Calculated properties

rev-vdW-DF2 predicts that PbHgS₂ in R3m has an energy of formation of -0.32 eV per atom.
PET-OMat-S (machine-learned potential) predicts that Pt3Ni5Si8 in Cm has an energy of formation of -0.54 eV per atom.
r²SCAN+SOC gives Ta₂F in Fmmm (remark: doubtful: it includes the strain energy of another functional's geometry) an energy of formation of -0.92 eV per atom.
r²SCAN+D3(BJ) predicts that MgHg₂SnO₅ in P3m1 has an energy of formation of -1.10 eV per atom.